Simulation summary

| formula | case | method | remark | ΔBE(Zn 2p3/2) vs. the substrate peak [eV] |
|---|---|---|---|---|
| hydroxylated wurtzite ZnO(0001), with 5.6 bridging OH per nm² | surface Zn atom (bonded to 4 O; 1.3 Å below the adsorbate-free surface's top heavy atom; one of 3 alike) beside intact adsorbed SiHCl3, coverage 0.92 per nm² | HSE06 ΔSCF on r2SCAN+rVV10 geometries | its lab check passed, but had no case like this; the slab has an unscreened polarization field; the slab's own field lowers the top's lines by roughly 0.2 eV against the substrate's; at best metastable, as a reacted form is lower; a bond of the surface opens | 0.71 |